DFT results

Within r²SCAN, HfPdGa₅ [P4/mmm, no. 123] is found to have a Hf 5d electron count per atom (filled states) of 3.3, an occupied Hf 5d band centre relative to EF of -3.27 eV, a Pd 4d electron count per atom (filled states) of 9.2, an occupied Pd 4d band centre relative to EF of -4.66 eV, a Ga 4s electron count per atom (filled states) of 1.1 and an occupied Ga 4s band centre relative to EF of -7.05 eV.
Within r²SCAN+rVV10, Ba₂BSe₄ [P2₁/m, no. 11] (remark: metallic, and in good metals electrons carry most of the heat) is found to have a Pugh's ratio B/G of 1.68, a longitudinal wave speed cL of 3.25 km s⁻¹, a transverse elastic wave velocity vt of 1.87 km s⁻¹, an average elastic wave velocity vm of 2.08 km s⁻¹, a T_Debye of 205 K and a minimum phonon thermal conductivity of 0.43 W/m·K.
InSb2S4F [C2/m] was studied in r²SCAN+rVV10, where its bulk modulus B equals 31 GPa.
Within r²SCAN+rVV10, AsIF₃ [Pc, no. 7] is found to have an ε″ (interband, 0.5 eV) of 0.02, an ε″ (interband, 0.75 eV) of 0.06, an ε″ (interband, 1 eV) of 0.06, an ε″ (interband, 1.25 eV) of 0.07, an ε″ (interband, 1.5 eV) of 0.11 and an ε″ (interband, 2 eV) of 1.4.
Within r²SCAN, Sc₂HfRu₃Si₃ [Amm2, no. 38] is found to have an average QTAIM atomic volume of Sc of 9.9 Å^3, an average QTAIM atomic volume of Hf of 12.8 Å^3, an average QTAIM atomic volume of Ru of 19.2 Å^3 and an average QTAIM atomic volume of Si of 16.1 Å^3.
Na₃MnSb₂Se₆ [C2/m, no. 12] was studied in r²SCAN, where its local magnetic moment on Mn equals 4.39 μ_B.
Within r²SCAN+rVV10, La₂AuAs [Cmcm, no. 63] is found to have a La 5d electron count per atom (filled states) of 2.1, a La 4f electron count per atom (filled states) of 0.2, an occupied La 4f band centre relative to EF of -2.08 eV, an Au 5d electron count per atom (filled states) of 9.5, an occupied Au 5d band centre relative to EF of -4.95 eV and an As 4s electron count per atom (filled states) of 1.5.
Within r²SCAN+rVV10, Cs₂Sc₂NpTe₆ [C2/m, no. 12] is found to have an E_form of -1.39 eV atom⁻¹.